- CsZnBr3 (No. 12), (001) surface, 11.6-Å-thick slab: GAM E_vac − E_VBM 6.3 eV